- Cu2CN2 (space group I4/mmm), (100) in-plane biaxial strain of -1.5%: vdW-DF-cx computed Eg^dir 1.495 eV
- Sn2CSi5 (space group Cmm2), -1% uniaxial strain parallel to [100]: PBEsol (remark: doubtful) E_strained − E_unstrained 0.577 meV atom⁻¹
- Ag2ZnSiSe4 (space group C2), C2-ordered: PBE crystallographic density Dx 5.109 g/cm3, average nearest-neighbor distance 2.401 Å, lattice parameter a 8.581 Å, b-axis length 10.88 Å, unit-cell edge length c 13.73 Å, conventional unit cell angle β 108.0 degrees
- LuNbP2I2 (space group Pm), (100) in-plane biaxial strain of +3%: HSE06@PBE computed band-gap energy 1.8 eV
- HfW2NbO8 (space group P2/m): PBEsol crystallographic density Dx 9.147 g/cm3, average nearest-neighbor distance 1.991 Å, lattice parameter a 4.920 Å, b-axis length 2.879 Å, unit-cell edge length c 9.833 Å, conventional unit cell angle β 90.89 degrees
- GaN (gallium(III) nitride), uniaxial strain ∥ [0001]: +2%, transverse dimensions constant: GW (G₀W₀@PBE) computed band-gap energy 2.9 eV [experimental value: unstrained GaN (wurtzite, P63mc): band gap 3.42 eV (300 K)]
- Co5Al2Cu (space group P3m1): EAM (force field) (remark: without LO-TO splitting) top zone-centre optical mode 318 cm^-1
- rock-salt HfC (space group Fm-3m), +1.5% uniaxial strain along [001], other dimensions held: SevenNet-l3i5 (machine-learned potential) E_strained − E_unstrained 4.141 meV atom⁻¹, stress along the uniaxial loading direction (positive for tension) 6.836 GPa